Calculated properties

With DLPNO-CCSD(T)/CBS//B3LYP-D4 plus ωB97M-V/SMD solvation with no outer waters and a literature proton hydration energy, we obtain for [Bi(C6H4O2)(H2O)3]⁺(aq) = [Bi(C6H4O2)(OH)(H2O)2](aq) + H⁺(aq) (ligand, in any protonation state: catecholate) (remark: the same calculation in ωB97M-V/SMD missed its lab check; the method's mean absolute error on like measurements is 4.4 log units) a dissociation constant (pKa, 25 °C) of 2.6.
Calculations on the reaction [Hg(C2H7NO)(H2O)3]²⁺ ⇌ [Hg(C2H7NO)(OH)]⁺ + 2 H2O + H⁺ in aqueous solution (ligand, in any protonation state: ethanolamine) with PBE0-D3(BJ)/SMD//B3LYP-D4 with no outer waters and a literature proton hydration energy (remark: the same calculation in ωB97M-V/SMD missed its lab check; the method's mean absolute error on like measurements is 4.1 log units) yield a dissociation constant (pKa, 25 °C) of -4.8.
With r2SCAN-D4/SMD//B3LYP-D4 with no outer waters and a literature proton hydration energy, we obtain for the dissociation of [Ce(C2H6O7P2)(H2O)7]²⁺ into [Ce(C2H6O7P2)(OH)(H2O)5]⁺, H2O and H⁺ in water (ligand, in any protonation state: 1-hydroxyethane-1,1-diphosphonate) (remark: the same calculation in ωB97M-V/SMD missed its lab check; the method's mean absolute error on like measurements is 4.0 log units) a dissociation constant (pKa, 25 °C) of -2.6.
With r2SCAN-D4/SMD//B3LYP-D4 with no outer waters and a literature proton hydration energy, we obtain for the aqueous equilibrium [Zn(C10H12N2O8)]²⁻ + H2O ⇌ [Zn(C10H12N2O8)(OH)]³⁻ + H⁺ (ligand, in any protonation state: ethylenediaminetetraacetate) (remark: the same calculation in ωB97M-V/SMD missed its lab check; the method's mean absolute error on like measurements is 4.0 log units) a dissociation constant (pKa, 25 °C) of 19.8.
With PBE0-D3(BJ)/SMD//B3LYP-D4 with 12 explicit outer waters, we obtain for the aqueous equilibrium [Pd(C2H3O2)(H2O)3]⁺ ⇌ [Pd(C2H3O2)(OH)(H2O)2] + H⁺ (ligand, in any protonation state: acetate) (remark: the same calculation in ωB97M-V/SMD missed its lab check; the method's mean absolute error on like measurements is 2.2 log units) a dissociation constant (pKa, 25 °C) of 4.3.
Calculations on the reaction [Ce(HO2)(H2O)7]³⁺ ⇌ [Ce(O2)(H2O)7]²⁺ + H⁺ in aqueous solution (ligand, in any protonation state: peroxide) with ωB97M-V/SMD//B3LYP-D4 with no outer waters and a literature proton hydration energy (remark: this method missed its lab check; the method's mean absolute error on like measurements is 4.1 log units) yield a dissociation constant (pKa, 25 °C) of -6.8 and a standard Gibbs free energy of reaction at 25 °C of -38.9 kJ/mol.
With PBE0-D3(BJ)/SMD//B3LYP-D4 with 12 explicit outer waters, we obtain for the dissociation of [Sc(HSO4)(H2O)6]²⁺ into [Sc(SO4)(H2O)5]⁺, H2O and H⁺ in water (ligand, in any protonation state: sulfate) (remark: the same calculation in ωB97M-V/SMD missed its lab check; the method's mean absolute error on like measurements is 2.2 log units) a dissociation constant (pKa, 25 °C) of -5.6.
Calculations on the aqueous-phase deprotonation step [Fe(C2H6O7P2)(H2O)4] → [Fe(C2H5O7P2)(H2O)4]⁻ + H⁺ (ligand, in any protonation state: 1-hydroxyethane-1,1-diphosphonate) with ωB97M-V/SMD//B3LYP-D4 with 12 explicit outer waters (remark: this method missed its lab check; the method's mean absolute error on like measurements is 1.6 log units) yield a dissociation constant (pKa, 25 °C) of 4.4 and a standard Gibbs free energy of reaction at 25 °C of 24.8 kJ/mol.
Calculations on [Sn(C5H7O2)(H2O)2]⁺(aq) = [Sn(C5H7O2)(OH)(H2O)](aq) + H⁺(aq) (ligand, in any protonation state: acetylacetonate) with LC-ωPBE-D3(BJ)/SMD//B3LYP-D4 with no outer waters and a literature proton hydration energy (remark: the same calculation in ωB97M-V/SMD missed its lab check; the method's mean absolute error on like measurements is 4.1 log units) yield a dissociation constant (pKa, 25 °C) of 6.2.
With PBE0-D3(BJ)/SMD//B3LYP-D4 with no outer waters and a literature proton hydration energy, we obtain for the aqueous-phase reaction B(H3SiO4)(OH)2 + H2O → B(H3SiO4)(OH)3⁻ + H⁺ (ligand, in any protonation state: silicate) (remark: the same calculation in ωB97M-V/SMD missed its lab check; the method's mean absolute error on like measurements is 4.1 log units) a dissociation constant (pKa, 25 °C) of 11.6.
With PBE0-D3(BJ)/SMD//B3LYP-D4 with 12 explicit outer waters, we obtain for the aqueous-phase deprotonation step [Au(NO3)(H2O)] → [Au(NO3)(OH)]⁻ + H⁺ (ligand, in any protonation state: nitrate) (remark: the same calculation in ωB97M-V/SMD missed its lab check; the method's mean absolute error on like measurements is 2.2 log units) a dissociation constant (pKa, 25 °C) of 4.8.
With r2SCAN-D4/SMD//B3LYP-D4 with 12 explicit outer waters, we obtain for the aqueous-phase deprotonation step [WO2(H3SiO4)2(H2O)2] → [WO2(H3SiO4)2(OH)(H2O)]⁻ + H⁺ (ligand, in any protonation state: silicate) (remark: the same calculation in ωB97M-V/SMD missed its lab check; the method's mean absolute error on like measurements is 2.6 log units) a dissociation constant (pKa, 25 °C) of 3.1.